DFT results

## ZrSnSi2O8 (Immm), -3% biaxial strain in the (001) plane
CHGNet 0.3.0 (machine-learned potential) results
V/N: 10 Å^3/atom